First-principles data

1. Pt2Co2GeSi3 in Pm: DFT (PBEsol) shortest distance from Co to its first shell of neighbours 2.316 Å, longest distance from Co to its first shell of neighbours 2.950 Å
2. monoclinic PtCo₇Ge₇Si in Cm: DFT (PBEsol) shortest distance from Co to its first shell of neighbours 2.285 Å, longest distance from Co to its first shell of neighbours 2.950 Å
3. monoclinic CoGe in C2/m: DFT (PBEsol) shortest distance from Co to its first shell of neighbours 2.351 Å, longest distance from Co to its first shell of neighbours 2.662 Å
4. monoclinic Co₆HfZr₂Si₆ in C2/m: DFT (PBE) shortest distance from Co to its first shell of neighbours 2.235 Å, longest distance from Co to its first shell of neighbours 2.247 Å